Calculated properties

According to DFT-PBEsol, CuAl2-type FeGe2 has a ρ of 8.10 g/cm³, an E_hull (compound itself excluded from the hull) of 23 meV atom⁻¹ and a density of states at the Fermi energy of 0.32 per eV per atom. In experiments on it, the density is 7.7 g/cm³ (tetragonal).
At the r2SCAN+rVV10 level, AlSnO2 (P-3) shows a ρ of 4.85 g/cm³, an E_hull (compound itself excluded from the hull) of 93 meV atom⁻¹ and a cohesive energy (E_coh) of 5.61 eV atom⁻¹.